According to r2SCAN, B₂LuO₆Y (space group No. 148) has a density of 5.48 g/cm³, an energy above competing phases of 22 meV/atom and a cohesive energy of 7.12 eV/atom.